At the PBEsol + transition-state theory with r²SCAN vibrations level, AlHf [Cmcm] (stoichiometric crystal) (remark: the same calculation in r2SCAN missed its lab check on diffusion in compounds; a lower path may exist) shows a diffusion activation energy Q of Hf in the c direction at 300 °C (net atomic transport, not tracer) of 4.00 eV, a base-10 logarithm of the net-transport diffusion coefficient of hafnium along [001], as distinct from its tracer value, in cm²/s at 100 °C of -55.1, a base-10 logarithm of the net-transport diffusion coefficient of hafnium along [001], as distinct from its tracer value, in cm²/s at 300 °C of -36.2 and a base-10 logarithm of the net-transport diffusion coefficient of hafnium along [001], as distinct from its tracer value, in cm²/s at 400 °C of -31.0.
At the RPBE + transition-state theory with r²SCAN vibrations level, HfSi$_2$ [Cmcm] (0.2 at.% excess Si) (remark: the same calculation in r2SCAN missed its lab check on diffusion in compounds; a lower path may exist) shows a local Arrhenius slope at 300 °C, as an activation energy, of the net-transport (not tracer) diffusivity of Hf in the a direction of 3.34 eV, a log₁₀(D$_a$ / cm² s⁻¹) for net Hf transport at 100 °C (non-tracer) of -46.8, a log₁₀(D$_a$ / cm² s⁻¹) for net Hf transport at 300 °C (non-tracer) of -31.1 and a log₁₀(D$_a$ / cm² s⁻¹) for net Hf transport at 400 °C (non-tracer) of -26.7.
At the RPBE + transition-state theory with r²SCAN vibrations level, Hf$_2$Si [I4/mcm] (0.2 at.% excess Hf) (remark: the same calculation in r2SCAN missed its lab check on diffusion in compounds; a lower path may exist) shows a diffusion activation energy Q of Hf in the c direction at 300 °C (net atomic transport, not tracer) of 2.31 eV, a base-10 logarithm of the net-transport diffusion coefficient of hafnium along [001], as distinct from its tracer value, in cm²/s at 100 °C of -34.6, a base-10 logarithm of the net-transport diffusion coefficient of hafnium along [001], as distinct from its tracer value, in cm²/s at 300 °C of -23.7 and a base-10 logarithm of the net-transport diffusion coefficient of hafnium along [001], as distinct from its tracer value, in cm²/s at 400 °C of -20.7.
According to RPBE + transition-state theory with r²SCAN vibrations, HfSi [Pnma] (0.2 at.% excess Hf) (remark: the same calculation in r2SCAN missed its lab check on diffusion in compounds; a lower path may exist) has a diffusion activation energy Q of Hf in the c direction at 300 °C (net atomic transport, not tracer) of 2.98 eV, a base-10 logarithm of the net-transport diffusion coefficient of hafnium along [001], as distinct from its tracer value, in cm²/s at 100 °C of -46.8, a base-10 logarithm of the net-transport diffusion coefficient of hafnium along [001], as distinct from its tracer value, in cm²/s at 300 °C of -32.3 and a base-10 logarithm of the net-transport diffusion coefficient of hafnium along [001], as distinct from its tracer value, in cm²/s at 400 °C of -28.5.